formula & case & theory & remark & result \\
\hline
amorphous In-Ga-Zn-O (In:Ga:Zn = 3:2:1) & Zn atom (bonded to 5 O; 3.13 Å from the defect) at interstitial H (charge -1; as H on metal; nearest metals In at 1.8 Å, Zn at 2.1 Å, Ga at 2.7 Å, Zn at 3.1 Å and Ga at 3.5 Å) & HSE06 on r2SCAN geometries & such values missed their lab check; a learned potential made the glass; usually not the lowest form at this charge & C_Q(⁶⁷Zn) 16.9 MHz \\
amorphous In-Ga-Zn-O (In:Ga:Zn = 1:1:2) & Zn atom (bonded to 4 O; 3.67 Å from the defect) at an O vacancy (charge +2; the missing O was bonded to 1 Ga and 3 Zn; nearest metals Zn at 1.7 Å, Zn at 2.4 Å, Ga at 2.4 Å, Zn at 3.0 Å and Ga at 3.3 Å) & LAK on r2SCAN geometries & such values missed their lab check; a learned potential made the glass; includes a lasting rearrangement of the glass & C_Q(⁶⁷Zn) -19.5 MHz \\
a-InZnO (In:Zn = 1:1) & Zn atom (bonded to 3 O; to 4 O without the defect; 1.67 Å from the defect) at an O vacancy (charge 0; the missing O was bonded to 1 In and 2 Zn; nearest metals Zn at 1.4 Å, Zn at 1.7 Å, In at 1.9 Å, Zn at 3.4 Å and Zn at 3.5 Å) & DFT (r2SCAN) & such values missed their lab check; a learned potential made the glass & C_Q(⁶⁷Zn) -6.2 MHz; quadrupolar asymmetry 0.53 \\
amorphous In-Ga-Zn-O (In:Ga:Zn = 1:2:1) & Zn atom (bonded to 4 O; 2.25 Å from the defect) at an O vacancy with one H 3.9 Å away (charge -1; as H on metal; the missing O was bonded to 1 In and 2 Ga; the metals nearest to the vacant site are In at 1.4 Å, Ga at 1.7 Å, Zn at 2.2 Å, Ga at 2.8 Å and Zn at 3.6 Å) & HSE06 on r2SCAN geometries & such values missed their lab check; a learned potential made the glass; metals trap two of the electrons, and in HSE06 such forms are almost never as stable as charge +1 & C_Q(⁶⁷Zn) -23.6 MHz \\
a-GaZnO (Ga:Zn = 1:5) & Zn atom (bonded to 4 O; 3.72 Å from the defect) at an O vacancy holding one H (charge +1; as H on metal; the missing O was bonded to 2 Ga and 1 Zn; nearest metals Ga at 1.7 Å, Zn at 2.0 Å, Ga at 2.9 Å, Zn at 3.1 Å and Ga at 3.4 Å) & LAK on r2SCAN geometries & such values missed their lab check; a learned potential made the glass & C_Q(⁶⁷Zn) 28.1 MHz \\
amorphous In-Ga-Zn oxide (In:Ga:Zn = 1:1:4) & Zn atom (bonded to 4 O; to 5 O without the defect; 2.27 Å from the defect) at an O vacancy holding one H (charge -1; as H on metal; the missing O was bonded to 2 Ga and 2 Zn; nearest metals Zn at 1.3 Å, Ga at 1.9 Å, Ga at 2.4 Å, Zn at 2.5 Å and Zn at 2.9 Å) & HSE06 on r2SCAN geometries & such values missed their lab check; a learned potential made the glass; metals trap two of the electrons, and in HSE06 such forms are almost never as stable as charge +1 & C_Q(⁶⁷Zn) 14.3 MHz \\
amorphous In-Ga-Zn oxide (In:Ga:Zn = 5:1:6) & Zn atom (neighbours O at 1.96, 2.03 and 2.03 Å; H at 1.68 Å; nearest metal Zn at 2.87 Å; 1.68 Å from the defect) at two interstitial H from a split H2 (charge 0; as one H on metal and a hydroxyl; the metals nearest to either H are Zn at 1.7 Å, Zn at 1.8 Å, In at 2.7 Å, Zn at 2.7 Å and Zn at 2.7 Å) & LAK on r2SCAN geometries & such values missed their lab check; a learned potential made the glass & C_Q(⁶⁷Zn) 14.2 MHz; quadrupolar asymmetry 0.83 \\
amorphous In-Ga-Zn-O (In:Ga:Zn = 2:1:1) & Zn atom (bonded to 5 O; to 4 O without the defect; 3.49 Å from the defect) at an O vacancy (charge 0; the missing O was bonded to 1 In and 2 Ga; nearest metals Ga at 1.1 Å, Ga at 1.7 Å, In at 2.6 Å, In at 3.0 Å and Zn at 3.3 Å) & HSE06 on r2SCAN geometries & such values missed their lab check; a learned potential made the glass & C_Q(⁶⁷Zn) -32.1 MHz \\
a-InZnO (In:Zn = 1:2) & Zn atom (bonded to 4 O at 1.90 to 2.12 Å), quenched sample no. 7, free of defects & DFT (r2SCAN) & such values missed their lab check; a learned potential made the glass & C_Q(⁶⁷Zn) 26.5 MHz; quadrupolar asymmetry 0.40 \\
a-GaZnO (Ga:Zn = 1:2) & Zn atom (bonded to 4 O; 3.60 Å from the defect) at an O vacancy (charge +2; the missing O was bonded to 2 Ga and 1 Zn; nearest metals Zn at 2.8 Å, Ga at 2.9 Å, Ga at 3.0 Å, Zn at 3.0 Å and Ga at 3.3 Å) & HSE06 on r2SCAN geometries & such values missed their lab check; a learned potential made the glass; includes a lasting rearrangement of the glass; the sign means little, as η is near 1 & C_Q(⁶⁷Zn) -21.0 MHz \\
amorphous In-Ga-Zn-O (In:Ga:Zn = 2:1:3) & Zn atom (bonded to 4 O at 1.94 to 2.02 Å), quenched sample no. 7, free of defects & DFT (r2SCAN) & such values missed their lab check; a learned potential made the glass & C_Q(⁶⁷Zn) -16.2 MHz; quadrupolar asymmetry 0.86 \\
amorphous InGaZnO$_4$ cooled from the melt at 270 K/ps & Zn atom (bonded to 4 O; 2.56 Å from the defect) at interstitial H (charge +1; as a hydroxyl; nearest metals Zn at 2.3 Å, Zn at 2.6 Å, In at 2.7 Å, Ga at 2.7 Å and Zn at 2.7 Å) & HSE06 on r2SCAN geometries & such values missed their lab check; a learned potential made the glass; the sign means little, as η is near 1 & C_Q(⁶⁷Zn) -46.1 MHz \\
amorphous In-Zn oxide (In:Zn = 1:3) & Zn atom (bonded to 4 O at 1.91 to 1.99 Å), defect-free, quenched sample 6 & DFT (r2SCAN) & such values missed their lab check; a learned potential made the glass & C_Q(⁶⁷Zn) 22.3 MHz; quadrupolar asymmetry 0.12 \\
a-InZnO (In:Zn = 1:5) & Zn atom (bonded to 4 O; 4.00 Å from the defect) at an O vacancy holding two H (charge +2; as one H on metal and a hydroxyl; the missing O was bonded to 2 In and 2 Zn; nearest metals Zn at 1.9 Å, Zn at 1.9 Å, In at 2.6 Å, In at 2.9 Å and Zn at 3.3 Å) & DFT (r2SCAN) & such values missed their lab check; a learned potential made the glass & C_Q(⁶⁷Zn) -21.0 MHz; quadrupolar asymmetry 0.40 \\
amorphous In-Ga-Zn-O (In:Ga:Zn = 1:3:6) & Zn atom (bonded to 4 O; 2.67 Å from the defect) at interstitial H (charge -1; as a hydroxyl; nearest metals Zn at 2.2 Å, Zn at 2.4 Å, Ga at 2.4 Å, Zn at 2.7 Å and Zn at 2.8 Å) & DFT (r2SCAN) & such values missed their lab check; a learned potential made the glass; metals trap two of the electrons, and in HSE06 such forms are almost never as stable as charge +1; includes a lasting rearrangement of the glass & C_Q(⁶⁷Zn) -15.9 MHz; quadrupolar asymmetry 0.31 \\
a-GaZnO (Ga:Zn = 1:1) & Zn atom (neighbours O at 1.93, 2.04, 2.13 and 2.45 Å; H at 1.68 Å; nearest metal Ga at 2.86 Å; 1.68 Å from the defect) at interstitial H (charge -1; as H on metal; nearest metals Zn at 1.7 Å, Ga at 1.8 Å, Zn at 3.1 Å, Zn at 3.2 Å and Ga at 3.2 Å) & HSE06 on r2SCAN geometries & such values missed their lab check; a learned potential made the glass; usually not the lowest form at this charge & C_Q(⁶⁷Zn) -22.8 MHz; quadrupolar asymmetry 0.70 \\
amorphous In-Ga-Zn-O (In:Ga:Zn = 3:1:1) & Zn atom (bonded to 4 O; 3.11 Å from the defect) at interstitial H (charge -1; as a hydroxyl; nearest metals Ga at 2.4 Å, In at 2.5 Å, In at 2.6 Å, Ga at 2.9 Å and In at 3.1 Å) & DFT (r2SCAN) & such values missed their lab check; a learned potential made the glass; it may ionize in a larger cell; metals trap two of the electrons, and in HSE06 such forms are almost never as stable as charge +1; includes a lasting rearrangement of the glass & C_Q(⁶⁷Zn) 19.2 MHz; quadrupolar asymmetry 0.75 \\
a-GaZnO (Ga:Zn = 2:1) & Zn atom (bonded to 4 O; 3.55 Å from the defect) at an O vacancy with one H 2.5 Å away (charge -1; as H on metal; the missing O was bonded to 2 Ga and 2 Zn; the metals nearest to the vacant site are Zn at 1.6 Å, Ga at 2.1 Å, Ga at 2.2 Å, Zn at 2.4 Å and Ga at 3.6 Å) & DFT (r2SCAN) & such values missed their lab check; a learned potential made the glass; metals trap two of the electrons & C_Q(⁶⁷Zn) 27.7 MHz; quadrupolar asymmetry 0.04 \\
amorphous In-Ga-Zn-O (In:Ga:Zn = 1:4:1) & Zn atom (neighbours O at 1.84, 1.85 and 1.98 Å; nearest metal In at 3.07 Å; 3.83 Å from the defect) at an O vacancy (charge +2; the missing O was bonded to 1 In and 2 Ga; nearest metals Ga at 2.1 Å, In at 2.1 Å, Ga at 2.6 Å, Ga at 3.0 Å and In at 3.5 Å) & LAK on r2SCAN geometries & such values missed their lab check; a learned potential made the glass & C_Q(⁶⁷Zn) 47.7 MHz; quadrupolar asymmetry 0.70 \\
amorphous In-Ga-Zn oxide (In:Ga:Zn = 4:1:1) & Zn atom (bonded to 4 O; 3.46 Å from the defect) at an O vacancy (charge +2; the missing O was bonded to 2 In, 1 Ga and 1 Zn; nearest metals Zn at 2.2 Å, Ga at 2.3 Å, In at 2.5 Å, In at 2.5 Å and Ga at 3.2 Å) & LAK on r2SCAN geometries & such values missed their lab check; a learned potential made the glass; includes a lasting rearrangement of the glass & C_Q(⁶⁷Zn) -13.4 MHz \\
amorphous In-Ga-Zn oxide (In:Ga:Zn = 2:1:2) & Zn atom (bonded to 4 O; 3.85 Å from the defect) at an O vacancy (charge 0; the missing O was bonded to 2 In and 1 Ga; nearest metals In at 1.5 Å, In at 2.0 Å, Ga at 2.1 Å, Ga at 3.2 Å and Zn at 3.4 Å) & HSE06 on r2SCAN geometries & such values missed their lab check; a learned potential made the glass & C_Q(⁶⁷Zn) 28.1 MHz \\